r²SCAN+rVV10 predicts that the etch step (*Ge)(*GeH)(*Si)Si(OH) + H2O(g) + H2O(g) → (*Ge)(*GeH)Si(OH)2 + *SiH + H2O(g) (H2O breaking the Si-Si back bond, with a second H2O as the proton's relay) on Si0.5Ge0.5(100) with each Si–Ge dimer capped by OH at Si and H at Ge, alternating sides along the row (at the Si that starts bonded to O at 1.66, Si at 2.36, Ge at 2.40 and Ge at 2.47 Å, whose 2.36 Å bond breaks, 1.22 nm² cell) (remark: this method missed its lab check on barriers; one random arrangement of the alloy) has an activation energy from the adsorbed state of 1.73 eV, a ΔETS vs. isolated reactants of 0.36 eV and a backward activation energy Ea,b (adsorbed products as reference) of 1.49 eV.
r²SCAN+rVV10 predicts that the reaction O-Hf(NEtMe)3* + H2O → O-Hf(NEtMe)2(OH)* + HNEtMe (co-reactant's ligand exchange; following O-H* + Hf(NEtMe)4 → O-Hf(NEtMe)3* + HNEtMe; the grafted Hf is bonded to two O and one OH of the surface) on hydroxylated monoclinic HfO2(001), with 7.6 bridging OH per nm² (1.06 nm² cell) (remark: not checked against measurements) has an adsorption energy of the reactant before it reacts (negative values mean binding) of -1.00 eV, an E(separated products) − E(separated reactants) of -0.46 eV, an E_rxn at the most stable site found (separated products vs. separated reactants) of -1.21 eV, a ΔE_rxn from the separated reactants to the adsorbed products, prior to desorption of -1.16 eV and an energy needed to release the adsorbed product into the gas phase of 0.70 eV.
r²SCAN+rVV10 predicts that the reaction [C8H11O2Si]* + Ru(tmm)(CO)3 → [C8H11O2Si]Ru(tmm)(CO)2* + CO (Ru(tmm)(CO)3 = tricarbonyl(trimethylenemethane)ruthenium) at a full inhibitor layer of trimethoxy(phenyl)silane (bound by SiPh(OMe)3 + H* → SiC8H11O2* + CH4O; 2.1 per nm²), less one molecule per cell, on amorphous SiO2 film surface with an areal OH density of 4.1/nm² (1.45 nm² cell) (remark: not checked against measurements; an unconfirmed saddle; one patch of a glass that a learned potential made; the reference layer relaxed to a lower form; the slab has a lower form) has a saddle-point energy relative to the isolated reactants of 1.64 eV and an activation barrier from the adsorbed state of 2.42 eV.
r²SCAN+rVV10//rev-vdW-DF2 predicts that the RhCl(CO)2 + H → Rh(CO)2 + HCl reaction with all species adsorbed on Rh(111) (remark: the same calculation in rev-vdW-DF2 missed its lab check; no saddle, and the path may rise further; the slab's lower magnetic state isn't used) has an energy of the highest point on the proposed path relative to the reactants adsorbed separately of 1.99 eV.
B2GP-PLYP-D3(BJ)//ωB97X-D3(BJ) predicts that gaseous NHF (name: fluorohydridonitrogen) (remark: not checked against measurements; a ground state's spin is unsure) has an adiabatic ionisation energy of 11.80 eV.
r²SCAN+rVV10 predicts that a Ga dangling bond (backed by three N) near the interface of SiO2 on the polar faces of GaN (0.7 Å into the GaN from interface 1, the Ga face, (0001), of GaN against SiO2, total charge 0, reaction: Ga-H + H′2 → Ga-H′ + HH′) (remark: one path at one site in one model; an end point may not be fully relaxed; more than one step, with one saddle converged; the path dips below its end; not checked against measurements) has a backward barrier of 1.12 eV.
LAK on r²SCAN geometries predicts that a Zn atom (bonded to 4 O; 3.84 Å from the defect) at interstitial H (charge +1; as a hydroxyl; nearest metals Zn at 2.5 Å, Zn at 2.5 Å, In at 2.6 Å, Zn at 2.7 Å and Ga at 3.1 Å) in amorphous InGaZnO4 (remark: such values missed their lab check; a learned potential made the glass; includes a lasting rearrangement of the glass) has a ⁶⁷Zn quadrupole coupling C_Q (eQV_zz/h) of 23.2 MHz.
PBEsol ΔSCF on r²SCAN+rVV10 geometries gives a C atom (bonded to 3 H and C; one of 2 alike) of intact adsorbed acetylacetone (enol) on hydroxylated monoclinic ZrO2(-111), with 4.5 bridging OH per nm² (coverage 0.75 per nm²) (remark: not checked against measurements; at best metastable, as a reacted form is lower; a bond of the surface opens) a C 1s XPS chemical shift vs. C bonded to 3 H and one C (1.50 Å bond to its heavy neighbor) in gaseous acetylacetone of -1.14 eV.
r²SCAN+rVV10 gives titanium-doped Hf0.5Zr0.5O2, orthorhombic, space group Pbcn (No. 60), 6.25% cation-site doping (clamped to the polar phase's (001) plane at -2% biaxial strain, in its own lowest orientation, one quasi-random Hf15Zr15Ti2O64 cell) a cell volume normalised by the number of cation sites of 35.93 Å³ and a mean in-plane stress (tensile positive) of -2.1 GPa.
LAK on r²SCAN geometries gives InP (F-43m) with Bi on 6.25% of the P sites (1.2×10²¹ cm⁻³) (periodic array of neutral dopants, at the undoped r2SCAN+rVV10 lattice, no spin-orbit coupling) (remark: not checked against measurements) a v_doped/v_undoped (conduction band velocity, supercell folding corrected, at the filling level for one electron per dopant) of 1.03, an unfolded conduction-band spectral weight at the Fermi level expected for one electron per dopant of 84 %, a bismuth admixture in the conduction band at the level reached if each dopant gave one electron of 1.2 % and a wavefunction weight of the undoped conduction band on the replaced atom, at the nominal Fermi level for one electron per impurity atom of 2.6 %.
r²SCAN+rVV10//rev-vdW-DF2 predicts that O2 adsorbed on Si-terminated tetragonal MoSi2(112) precovered with 12.1 O per nm² (1.24 nm² cell) (remark: the same calculation in rev-vdW-DF2 missed its lab check on clean surfaces; the surface itself rearranges; it may split as it lands; the layer has a lower arrangement that the search missed; may include a further rebuilding of the surface) has an adsorption energy E_ads (negative = bound) of -3.04 eV.
rev-vdW-DF2//r²SCAN+rVV10 predicts that a full inhibitor layer of (3-aminopropyl)triethoxysilane (bound by APTES → SiC9H22NO3* + ½ H2) on clean ruthenium (0001) surface (1.57 nm² cell, 1.3 molecules per nm²) (remark: r2SCAN+rVV10 missed its lab check on layers' densities and losses) has an average reaction energy per molecule of -2.12 eV and a reaction energy of putting back the most weakly held molecule of -1.79 eV.
BEEF-vdW on rescaled rev-vdW-DF2 geometries predicts that Al substituting for one Ti atom 4.6 Å beneath the Si/Ti-terminated (131) surface of C54 TiSi2 (axes a < b < c) (remark: the same calculation in rev-vdW-DF2 missed its lab check on pure metals) has a substitution energy E_sub (Al on the Ti site, elemental solid reference states) of 2.66 eV.
RPBE//rev-vdW-DF2 gives CH3C(CH2)CH3 adsorbed on Mo(321) (remark: the same calculation in rev-vdW-DF2 missed its lab check) an adsorption energy E_ads (negative = bound) of -0.79 eV and a formation energy referenced to gas-phase CH4 and H2 of 2.88 eV.
transition-state theory with Eckart tunneling on PW6B95-D3(BJ)//ωB97X-D3(BJ) predicts that the gas-phase reaction H2O + SiCl(OSiH3)3 → HCl + Si(OH)(OSiH3)3 (second reactant: a molecular model of a chloride; surface modeled: silica) (remark: not checked against measurements) has a log₁₀ of the second-order rate constant (cm³ molecule⁻¹ s⁻¹) in the infinite-pressure limit at 100 °C of -25.1, a log₁₀ of the second-order rate constant (cm³ molecule⁻¹ s⁻¹) in the infinite-pressure limit at 200 °C of -22.9, a log₁₀ of the second-order rate constant (cm³ molecule⁻¹ s⁻¹) in the infinite-pressure limit at 300 °C of -21.4 and a log₁₀ of the second-order rate constant (cm³ molecule⁻¹ s⁻¹) in the infinite-pressure limit at 400 °C of -20.3.
transition-state theory on optB88-vdW//r²SCAN+rVV10 predicts that the reaction [C4H10O3P]* + Ru(dmbd)(CO)3 → [C4H10O3P]Ru(dmbd)(CO)2* + CO (Ru(dmbd)(CO)3 = tricarbonyl(2,3-dimethylbutadiene)ruthenium) at a full inhibitor layer of butylphosphonic acid (bound by BuPO3H2 → PC4H10O3* + ½ H2; 5.6 per nm²) on bare TiN(100) (1.78 nm² cell, gas at 10 Pa) (remark: not checked against measurements; from a constrained structure, not a true saddle; with estimated vibrations) has a kB T² d ln k/dT for the reaction from the adsorbed state at 250 °C of 7.48 eV, a log10 of the first-order rate constant for reaction of the adsorbed species, in s⁻¹, at 250 °C of -61.0 and a log10 of the probability of reaction per gas-surface collision at 250 °C of -74.7.
ωB97M-V//ωB97X-D3(BJ) predicts that the gas-phase dissociation AlCl2(Me-amd)⁺ → AlCl(Me-amd) + Cl⁺ (Me-amd: N,N'-dimethylacetamidinato) (remark: not checked against measurements) has an energy change on dissociation at 0 K of 10.12 eV.
r²SCAN+rVV10 gives Hf(MeCp)2Me(OMe) adsorbed on β-Si3N4(0001) with 6.0 NH2 and 6.0 NH per nm² (coverage 0.67 per nm², intact) a q_ads (Bader, net) of -0.01 e and a ΔE_vac on adsorption of 0.40 eV.
optB88-vdW//r²SCAN+rVV10 predicts that the reaction [C5H7O2]* + MoOCl4 → Cl* + [C5H7O2]MoOCl3* at a full inhibitor layer of acetylacetone (enol) (bound by Hacac → C5H7O2* + ½ H2; 2.7 per nm²) on clean tungsten (110) surface (1.48 nm² cell) (remark: not checked against measurements; other bonds change too; the top may be a constrained point on the way into the layer) has a saddle-point energy relative to the isolated reactants of -0.94 eV.
r²SCAN (VASP) gives As on In's site at the intrinsic stacking fault on (111) in InSb [F-43m] (charge 0) a Bader charge on As at the site closest to the fault plane of -0.1 e, a minimum As–Sb separation for the site nearest the fault plane of 2.824 Å, a distance of the As atom from its nominal position when occupying the site nearest the fault plane of 0.01 Å, an arsenic Bader net charge away from the fault (bulk-like site) of -0.1 e, a smallest arsenic–antimony separation well away from the fault of 2.822 Å and a distance of the As atom from its ideal site in the bulk-like region far from the fault of 0.00 Å.
DFT-HSE06 predicts that the Ge-vacancy pair (Ge_Al–V_O) in alpha-Al2O3 [R-3c, no. 167] (in its lowest form at each charge) (remark: not checked against measurements) has a formation energy relative to the unstrained crystal at -1.5% hydrostatic volume strain, charge -1, Fermi energy at the valence band edge of 220 meV, a formation energy relative to the unstrained crystal at +1.5% hydrostatic volume strain, charge -1, Fermi energy at the valence band edge of -226 meV, a formation energy at +2% (001) biaxial strain relative to the unstrained crystal, charge state -1, Fermi level at the valence band maximum of -746 meV, a formation energy at -1% strain under [100] uniaxial stress relative to the unstrained crystal, charge state -1, energetically most favourable orientation, Fermi level at the valence band maximum of 71 meV and a formation energy at +1% strain under [100] uniaxial stress relative to the unstrained crystal, charge state -1, energetically most favourable orientation, Fermi level at the valence band maximum of -139 meV.
HSE06 + Boltzmann transport with a constant mean free path gives Y3Ir [Pnma, no. 62] (r2SCAN structure, axes c < a < b) (remark: the same calculation in r2SCAN missed its lab check; a component's sign depends on the scattering that is assumed) an ordinary low-field Hall coefficient RH for B ∥ a at 295 K (negative for electrons) of -2.96 ×10⁻¹⁰ m³/C, an ordinary low-field Hall coefficient RH for B ∥ b at 295 K (negative for electrons) of -3.63 ×10⁻¹⁰ m³/C, a weak-field ordinary Hall constant at 295 K for a c-axis field (positive if hole-like) of 1.67 ×10⁻¹⁰ m³/C and a directionally averaged low-field Hall coefficient R0 at T = 295 K of -1.64 ×10⁻¹⁰ m³/C.
r²SCAN+rVV10 gives the reaction BuSH → SBu* + H* (by S-H scission, opening one of the surface's Si-Si bonds; BuSH = butanethiol) on 2×1-reconstructed Si(100) with both atoms of each dimer terminated by one H apiece (1.18 nm² cell) (remark: not checked against measurements) a ΔE_rxn (separated reactants → adsorbed products) of -0.84 eV.
DFT-r2SCAN gives polar Pca2₁ Hf0.5Zr0.5O2 containing Be on 3.12% of cation sites together with compensating O-site vacancies on 1.56% of O sites (stress-free, one quasi-random Zr16Hf15BeO63 cell) an average low-frequency dielectric constant at constant strain of 23.3, an εaa(0) at fixed strain, a being the long axis of 19.9, an ε22(0), electronic plus ionic, at fixed strain of 25.1 and an εcc(0) at fixed strain, c being the polar axis of 24.9.
DD-PBE0 predicts that H interstitial in amorphous In-Ga-Zn-O (In:Ga:Zn = 10:1:1) (remark: a learned potential made the glass; not checked against measurements) has a σ_sites of the minimum single-hop proton hopping barrier to another O, q = +1 of 0.25 eV.
ωB97M-V/SMD//B3LYP-D4 predicts that Mo-O cleavage by aqueous acetic acid in a MoO2(OH)-OMoO2OH cluster representing MoO3 (3 further explicit waters, etchant at 1 mol/L, a path on which the metal first binds the new group) (remark: this method missed its lab check; includes the metal's uptake of water; the metal may hold too few waters; forms with a further bridge, which can be much lower, were left out) has a Gibbs energy ΔG of the post-reactive complex relative to the reactants at infinite separation (25 °C) of 56.8 kJ mol⁻¹.
PBEsol on r²SCAN geometries predicts that an additional ruthenium atom in the amorphous AlN matrix (charge +1, Fermi level at mid-gap, mean over cells' lowest sites) (remark: not checked against measurements; a learned potential made the glass) has a solution energy relative to bulk Ru of 3.19 eV and a solution energy relative to a free Ru atom of -4.58 eV.
DFT-r2SCAN predicts that Mo on Ga's site in zinc-blende GaAs [F-43m] (charge +1, 2 unpaired electrons) has a distance between Mo and its 4 nearest As neighbours of 2.47 Å and a Mo–As bond-stretching stiffness for each of the 4 As atoms closest to Mo of 8.6 eV/Å².
DFT-HSE06 gives an O vacancy (charge +1; the missing O was bonded to 3 Ga; nearest metals Ga at 1.6 Å, Ga at 2.8 Å, Ga at 2.9 Å, Ga at 3.2 Å and Ga at 3.3 Å) in amorphous form of Ga2O3 (remark: not checked against measurements; a learned potential made the glass) an Eq − ½(E_(q−1) + E_(q+1)) (> 0: charge state q never stable) of 0.58 eV.